Calculated properties

- Ge3Si (space group R3m), +1.2% biaxial strain in the (11-20) plane: PBEsol volume 22.6 A^3/atom
- alpha-quartz GeO2 (space group P3121): PBE calculated minimum direct band gap 3.155 eV [expt.: band gap 6.6 eV (hexagonal, quartz type)]